DFT (PBEsol) gives CaAl₂SiGeO₈ [P3, No. 143] an E_form of -2.8 eV atom⁻¹.